Computed values

monoclinic HfO2 [P21/c], Ba on Hf's site, net spin 0 μB at charge 0 and 1 μB at charge -1 by DD-r2SCAN (remark: one charge is never the lowest (negative U); such values missed their lab check) -> accepting-mode phonon energy ħΩ for charge state 0, along the 0/-1 configuration coordinate 48 meV, reorganization energy in charge state -1, from the optimized geometry of charge state 0 4.16 eV, Huang-Rhys parameter for charge state -1, from the relaxed geometry of charge state 0 130, accepting-mode phonon energy ħΩ for charge state -1, along the 0/-1 configuration coordinate 31 meV
low quartz (silicon dioxide), S_O, N↑ − N↓ equivalent to 0 μB at q = +2 and 1 μB at q = +1 by hybrid DFT (HSE06) (remark: it has rearranged away from the named sites; the same atoms are lower as another defect; one vibration describes it poorly; such values missed their lab check) -> accepting-mode phonon energy ħΩ for charge state +2, along the +2/+1 configuration coordinate 39 meV, Huang-Rhys parameter for charge state +1, from the relaxed geometry of charge state +2 200, accepting-mode phonon energy ħΩ for charge state +1, along the +2/+1 configuration coordinate 17 meV, emission bandwidth at 0 K for electron capture by a center of charge +2 0.77 eV